Simulation summary

Na4CoO4 in P-1 / r2SCAN (remark: not the ground state) / lattice constant a: 5.653 Å / lattice constant b: 5.672 Å / lattice constant c: 8.592 Å
ordered AgGaSe0.5Te1.5 in C2 / PBEsol (remark: doubtful: the gap is so narrow that the bands may be inverted) / mean electron mass: 0.04 m_e
TaRu2 in I41/amd, (101) surface, 7.6 Å film / PBEsol / work function: 4.43 eV
SrMgIrGe2 in I-4m2, neutral Ge-on-Ir antisite, 25-atom cell / optB88-vdW / density of states within about 0.4 eV of the Fermi level: 0.441 states/eV per atom
CaMg2Al2N4 in Cm / r2SCAN / lattice constant a: 11.28 Å / lattice constant b: 3.265 Å / lattice constant c: 8.025 Å
Ni3Ge2 in R-3m, (0001) surface, 12.2 Å film / SG4 / density of states within about 0.2 eV of the Fermi level: 0.615 states/eV per atom
Ag2TeI6 in P-31m / PET-OMat-S+D3(BJ) (machine-learned potential) (remark: without LO-TO splitting) / top optical phonon: 150 cm-1
Ga5AlAs5Sb in Cm, P atom occupying a Sb lattice site, site fraction 1/4 / MACE-MPA-0 (machine-learned potential) / substitution energy: -0.70 eV
Zr5NiSb3 in P6_3/mcm, Au atom occupying a Ni lattice site, site fraction 1/4 / r²SCAN+rVV10 / substitution energy: -0.28 eV
ordered W0.5Mo0.5S0.5Te1.5 in P2_1/m, 2D form, number of layers: 2 / r²SCAN+rVV10 / electron affinity: 3.62 eV
YScAs2O8 in I-4m2, neutral As on the Sc site, supercell of 48 atoms / TASK / computed widest gap near the Fermi level: 5.231 eV / computed gap between filled and empty levels: 5.231 eV
Cs2ZnF5 in P4/mmm, neutral interstitial H, supercell size: 32 atoms, reference: pure elements / PET-OMAD-S (machine-learned potential) / defect formation energy: -3.17 eV
MgPd3Au3 in P6_3/m, Ag atom occupying a Pd lattice site, site fraction 1/12 / r²SCAN+SOC / density of states within about 0.4 eV of the Fermi level: 0.319 states/eV per atom
ordered MnAl0.5Ga0.5Ge in Imma / PBEsol / energy of formation: -0.19 eV/atom
TiHfZrTaSe8 in P2/m / r²SCAN+D3(BJ)+SOC / density of states within about 0.4 eV of the Fermi level: 0.352 states/eV per atom / energy of mixing from TiHf2TaSe8 and TiZr2TaSe8 in the P2/m structure: 0.218 meV/atom
Ca4H6BrCl in C2/m / PBEsol / mean electronic relative permittivity: 5.079 / long-wavelength refractive index (mean over directions): 2.254